According to r²SCAN, Lu2IrGeTe in R3m has a net moment of 0.00 μB per atom.
According to r²SCAN+rVV10, cubic RbBH4 in F-43m has a net moment of 0.00 μB per atom.
According to r²SCAN+rVV10, Si2IBr in P3m1 has a net moment of 0.00 μB per atom.
At the r²SCAN+rVV10 level, RbInBr2 in P4/mmm shows a net moment of 0.00 μB per atom.
According to r²SCAN, Ba3Lu4(PO4)6 in P21 has a net moment of 0.00 μB per atom.
According to r²SCAN, Sr3Al2Ge4 in C2/m has a net moment of 0.00 μB per atom.
At the r²SCAN+rVV10 level, BiCuHgS3 in R3m shows a net moment of 0.00 μB per atom.
According to r²SCAN, RbNaI2 in R-3m has a net moment of 0.00 μB per atom.